DFT results

We ran r2SCAN+rVV10 on cesium vanadium sulfide (CsVS$_{2}$) (space group #15) and found that its shortest V–S bond length is 2.23 Å and its shortest Cs–S bond length is 3.57 Å.